Calculated properties

* gaseous COCl2, name: carbonyl chloride: r2SCAN-D4//ωB97X-D3(BJ) adiabatic ionization energy 11.11 eV
* gaseous Hf(NMe2)(NEtMe), name: (dimethylamido)(ethylmethylamido)hafnium: ωB97M-V//ωB97X-D3(BJ) (remark: not checked against measurements) adiabatic ionization energy (the cation is rearranged) 5.56 eV
* gaseous GaHFCl, name: chlorofluorohydridogallium: CCSD(T)//ωB97X-D3(BJ) (remark: not checked against measurements) adiabatic ionization energy 11.52 eV, adiabatic electron affinity 1.10 eV, anion vertical detachment energy 2.33 eV
* gaseous SbOBr2, name: dibromooxoantimony: ωB97M-V//ωB97X-D3(BJ) (remark: not checked against measurements) adiabatic ionization energy (the cation is rearranged) 8.75 eV, vertical electron affinity 3.62 eV, adiabatic electron affinity 4.07 eV, anion vertical detachment energy 4.37 eV
* gaseous Co(EtCp), name: (ethylcyclopentadienyl)cobalt: B2GP-PLYP-D3(BJ)//ωB97X-D3(BJ) (remark: this method's mean absolute error is over its lab check's limit) adiabatic ionization energy 6.85 eV
* gaseous IrOCl4, name: tetrachlorooxoiridium: CCSD(T)//ωB97X-D3(BJ) (remark: not checked against measurements) adiabatic ionization energy (the cation is rearranged) 10.09 eV, vertical electron affinity 4.09 eV, adiabatic electron affinity 4.59 eV
* gaseous HfF3(PH3), name: trifluoro(phosphine)hafnium: ωB97M-V//ωB97X-D3(BJ) (remark: not checked against measurements) adiabatic ionization energy 6.04 eV
* gaseous AsClBr2, name: dibromochloroarsine: CCSD(T)//ωB97X-D3(BJ) (remark: not checked against measurements) adiabatic ionization energy 9.93 eV, vertical electron affinity 0.44 eV, adiabatic electron affinity 1.95 eV, anion vertical detachment energy 3.87 eV
* gaseous PtOF, name: fluorooxoplatinum: ωB97M-V//ωB97X-D3(BJ) (remark: not checked against measurements; a ground state's spin is unsure) adiabatic ionization energy 11.00 eV, vertical electron affinity 3.45 eV, adiabatic electron affinity 3.48 eV
* gaseous RuO2, name: ruthenium dioxide: r2SCAN-D4//ωB97X-D3(BJ) (remark: not checked against measurements) adiabatic ionization energy 9.55 eV, vertical electron affinity 2.23 eV, adiabatic electron affinity 2.37 eV, anion vertical detachment energy 2.36 eV
* gaseous IrO4, name: iridium tetroxide: B2GP-PLYP-D3(BJ)//ωB97X-D3(BJ) (remark: not checked against measurements) adiabatic ionization energy 9.37 eV, vertical electron affinity 2.38 eV, adiabatic electron affinity 2.89 eV, anion vertical detachment energy 2.73 eV
* gaseous SiH3CH2SiH2Me, name: 1,3-disilabutane: r2SCAN-D4//ωB97X-D3(BJ) adiabatic ionization energy 9.33 eV
* gaseous Ni(CO)3, name: tricarbonylnickel: B2GP-PLYP-D3(BJ)//ωB97X-D3(BJ) (remark: this method's mean absolute error is over its lab check's limit; the double hybrid and the other functionals disagree) adiabatic ionization energy 9.56 eV
* gaseous Co(CO)(NO)(N2), name: carbonyl(dinitrogen)(nitrosyl)cobalt: r2SCAN-D4//ωB97X-D3(BJ) (remark: not checked against measurements) adiabatic ionization energy 7.81 eV, vertical electron affinity 1.38 eV
* gaseous GaMe2(nPr), name: dimethyl(propyl)gallium: PBE0-D3(BJ)//ωB97X-D3(BJ) (remark: not checked against measurements) adiabatic ionization energy 7.89 eV
* gaseous GeH2FCl, name: chlorofluorogermane: r2SCAN-D4//ωB97X-D3(BJ) (remark: not checked against measurements) adiabatic ionization energy 11.38 eV, adiabatic electron affinity 0.75 eV, anion vertical detachment energy 2.86 eV
* gaseous AlCl3(PH3), name: trichloro(phosphine)aluminium: CCSD(T)//ωB97X-D3(BJ) (remark: not checked against measurements; DFT may falsely share the charge between the ion's pieces) adiabatic ionization energy (the cation is in loosely held pieces) 10.03 eV
* gaseous CH3CC: ωB97M-V//ωB97X-D3(BJ) (remark: not checked against measurements) adiabatic ionization energy (the cation is rearranged) 8.31 eV
* gaseous [CuI]2, name: copper monoiodide dimer: CCSD(T)//ωB97X-D3(BJ) (remark: not checked against measurements) adiabatic ionization energy 8.75 eV, adiabatic electron affinity (the anion is rearranged) 1.42 eV
* gaseous TiCl3(NHtBu), name: (tert-butylamido)trichlorotitanium: PBE0-D3(BJ)//ωB97X-D3(BJ) (remark: not checked against measurements; the ion is at best metastable) adiabatic ionization energy 8.76 eV
* gaseous Ir(CO)(PH3), name: carbonyl(phosphine)iridium: r2SCAN-D4//ωB97X-D3(BJ) (remark: not checked against measurements; includes a large, rough spin-orbit shift) adiabatic ionization energy 7.62 eV, vertical electron affinity 0.83 eV, adiabatic electron affinity 1.38 eV
* gaseous C2H3O (SMILES [CH]1CO1): ωB97M-V//ωB97X-D3(BJ) (remark: not checked against measurements) adiabatic ionization energy 7.48 eV
* gaseous H2CS, name: thioformaldehyde: r2SCAN-D4//ωB97X-D3(BJ) adiabatic ionization energy 9.14 eV
* gaseous LaCl2(NHMe2), name: dichloro(dimethylamine)lanthanum: ωB97M-V//ωB97X-D3(BJ) (remark: not checked against measurements) adiabatic ionization energy 4.92 eV
* gaseous CoF2Cl, name: chlorodifluorocobalt: B2GP-PLYP-D3(BJ)//ωB97X-D3(BJ) (remark: not checked against measurements; a ground state's spin is unsure) adiabatic ionization energy 11.84 eV
* gaseous CuMe2, name: dimethylcopper: ωB97M-V//ωB97X-D3(BJ) (remark: not checked against measurements) adiabatic ionization energy (the cation is rearranged) 6.33 eV
* gaseous ZrCl2, name: zirconium dichloride: B2GP-PLYP-D3(BJ)//ωB97X-D3(BJ) (remark: not checked against measurements) adiabatic ionization energy 7.23 eV, vertical electron affinity 1.33 eV, adiabatic electron affinity 1.47 eV, anion vertical detachment energy 1.50 eV
* gaseous V(O)H2, name: dihydridooxovanadium: ωB97M-V//ωB97X-D3(BJ) (remark: not checked against measurements) adiabatic ionization energy (the cation is rearranged) 7.34 eV, vertical electron affinity 1.17 eV, adiabatic electron affinity 2.05 eV, anion vertical detachment energy 2.31 eV
* gaseous CF3CH2OCF2CHF2, name: 1,1,2,2-tetrafluoroethyl 2,2,2-trifluoroethyl ether: r2SCAN-D4//ωB97X-D3(BJ) adiabatic ionization energy 10.64 eV
* gaseous OsCp2, name: bis(cyclopentadienyl)osmium: PBE0-D3(BJ)//ωB97X-D3(BJ) (remark: not checked against measurements) adiabatic ionization energy 6.92 eV
* gaseous CBr2I2, name: dibromodiiodomethane: B2GP-PLYP-D3(BJ)//ωB97X-D3(BJ) (remark: not checked against measurements) adiabatic ionization energy (the cation is rearranged) 9.04 eV, vertical electron affinity 1.25 eV, adiabatic electron affinity 1.87 eV, anion vertical detachment energy 2.63 eV
* gaseous WEtF4, name: ethyltetrafluorotungsten: ωB97M-V//ωB97X-D3(BJ) (remark: not checked against measurements) adiabatic ionization energy 8.31 eV